First-principles data

When a W_Hf-Si_Hf pair in baddeleyite-type hafnium(IV) oxide (in its lowest form at each charge) is calculated with DFT-HSE06 (remark: not checked against measurements), the ε(+2/+1) − Ev is 3.16 eV, the pressure coefficient of the (+2/+1) transition level relative to the valence band maximum is 8 meV/GPa and the d[EC − ε(+2/+1)]/dP is -8 meV/GPa.

We ran DD-RSH-CAM on the Li_Al defect in ScAl₇N₈ (Cm, No. 8) (an ordered alloy, on the 2a site with 4 N neighbours at a mean 1.91 Å) (remark: a lower state may be missing) and found that its ε(−1/−2) − Ev is 2.32 eV and its Ec − ε(−1/−2) is 3.69 eV.